DFT results

With PBEsol ΔSCF on r2SCAN+rVV10 geometries, we obtain for an O atom (in C10H14CuO4; bonded to C, and to Mo of the surface) of the adsorbed product of the step Cu(acac)2 → Cu(acac)* + acac* on adsorbate-free Mo(110) (0.89 nm⁻² coverage) (remark: not checked against measurements; the product may have lower forms) an O 1s binding energy shift relative to O bonded to 2 H in gas-phase H2O, with the work function of the adsorbate-free surface added of -4.19 eV.
With r2SCAN+rVV10//rev-vdW-DF2, we obtain for the reaction Mo(NH3)Cl4* → Mo(NH3)Cl3* + Cl* on Mo/N-terminated β-Mo2N(001) (remark: this method puts whole depositions too far uphill; may include the slab's own magnetism) a ΔE_rxn (species adsorbed separately) of 0.11 eV.